First-principles data

Fe-Ni compound Fe₂Ni₅ in C2/c, (113̄)-oriented surface / DFT (r2SCAN) / E_surf: 2.30 J/m^2
Mg-Pd-Ga compound Mg₂Pd₂Ga in C2/c, (010)-oriented surface / DFT (r2SCAN) / E_surf: 1.15 J/m^2
potassium barium oxide KBa₂O in Cmme, (010)-oriented surface / r2SCAN+rVV10 / E_surf: 0.19 J/m^2
chalcopyrite BeGeP₂(213) slab / DFT (r2SCAN) (remark: may be polar) / E_surf: 1.29 J/m^2
Ca-Ag-Ga compound CaAg₃Ga₂ in Cmmm, (001)-oriented surface / DFT (r2SCAN) / E_surf: 1.04 J/m^2
cubic Laves phase ZrCo₂(210) slab / DFT (r2SCAN) / E_surf: 2.38 J/m^2
Ag2ZnSiSe4 in Pc, (011) surface / DFT (r2SCAN) / E_surf: 0.24 J/m^2
HfSn2 in P6222, (10-10) surface / DFT (r2SCAN) / E_surf: 1.20 J/m^2